First-principles data

Task: estimate the r2SCAN meta-GGA result for the (11-20) ternary skutterudite Rh<sub>2</sub>Ge<sub>3</sub>Se<sub>3</sub> surface (space group R-3, No. 148) (outermost layer Ge, subsurface Ge<sub>2</sub>Se<sub>2</sub>).
Answer: work function 4.64 eV

Task: estimate the r2SCAN meta-GGA result for the (001) MnFeCo<sub>6</sub> surface (space group Amm2, No. 38) (outermost layer MnCo<sub>3</sub>, subsurface FeCo<sub>3</sub>).
Answer: work function 4.78 eV

Q: What does r2SCAN meta-GGA give for the (10-1) ZrNbCo<sub>2</sub> surface (space group P2<sub>1</sub>/m, No. 11) (outermost layer Co, subsurface Zr)?
A: The work function is 3.77 eV.

Q: What does r2SCAN meta-GGA give for the (101) Fe<sub>7</sub>SnN<sub>2</sub> surface (space group P4/mmm, No. 123) (outermost layer FeN (out of Fe<sub>2</sub>N), subsurface FeSn, Fe<sub>2</sub>N and 2 Fe)?
A: The work function is 4.43 eV.

Q: What does r2SCAN meta-GGA give for the (100) Nb<sub>6</sub>Ni<sub>16</sub>Si<sub>7</sub> G phase surface (outermost layer Nb<sub>4</sub>Si<sub>3</sub>, subsurface 4 Ni)?
A: The work function is 4.20 eV.

Q: What does r2SCAN meta-GGA give for the (10-10) FeTi<sub>3</sub>S<sub>6</sub> surface (space group P-31c, No. 163) (outermost layer half a plane of Fe<sub>2</sub>S<sub>4</sub>, subsurface Ti<sub>3</sub>S<sub>4</sub>)?
A: The work function is 5.20 eV.

Q: What does r2SCAN meta-GGA give for the (110) surface of Y2MgCu2 (space group P4/mbm) (ending in 2 Mg over Y)?
A: The work function is 3.46 eV.

Task: estimate the r2SCAN meta-GGA result for the (110) Mg<sub>2</sub>CoIr<sub>5</sub>B<sub>2</sub> surface (space group P4/mbm, No. 127) (outermost layer 2 Co, subsurface MgIr<sub>2</sub>).
Answer: work function 4.29 eV

Q: What does r2SCAN meta-GGA give for the (101) surface of LaRu2Si2 (space group I4/mmm) (ending in Si over Ru)?
A: The work function is 4.59 eV.

Task: estimate the r2SCAN meta-GGA result for the (11-20) surface of TmNi2Al3 (space group P6/mmm) (ending in Tm3Ni2Al over 2 Al).
Answer: work function 3.58 eV

Q: What does r2SCAN meta-GGA give for the (110) CaRu<sub>2</sub>Al<sub>10</sub> surface (space group Cmcm, No. 63) (outermost layer 2 Al, subsurface Al)?
A: The work function is 4.28 eV.

Q: What does r2SCAN meta-GGA give for the (110) TaFeCoGa surface (space group F-43m, No. 216) (outermost layer TaFeCoGa, subsurface TaFeCoGa)?
A: The work function is 4.60 eV.

Q: What does r2SCAN meta-GGA give for the (001) surface of RuSbTe (space group P21) (ending in Sb over Te)?
A: The work function is 4.82 eV.

Q: What does r2SCAN meta-GGA give for the (0001) surface of CoNb3S6 (space group P6322) (ending in half a plane of Co over 3 S)?
A: The work function is 4.66 eV.

Task: estimate the r2SCAN meta-GGA result for the (10-10) CaZnGe surface (space group P-6m2, No. 187) (outermost layer half a plane of Ca, subsurface ZnGe<sub>2</sub>).
Answer: work function 2.65 eV

Task: estimate the r2SCAN meta-GGA result for the (10-11) CaCu5-type ThFe<sub>5</sub> surface (outermost layer Fe, subsurface Fe and Fe).
Answer: work function 3.85 eV